DFT-r2SCAN predicts that amorphous Pd80Si20 with one Pd atom replaced by W (averaged over the different sites) (remark: this method missed its lab check; a learned potential made the glass; only 2 sites gave a value; sites were chosen for an easy hop of the host's atom) has a vacancy-mechanism activation energy referenced to Pd self-diffusion, ΔEm − Eb with Eb positive for attraction of 0.43 eV.